tetragonal Mn2FePtNi2 in P4mm was studied in MACE-MPA-0 (machine-learned potential), where its volume equals 13 Å^3/atom.

Within DFT-HSE06, orthorhombic EuPtAl2 in Cmcm is found to have a volume of 22 Å^3/atom.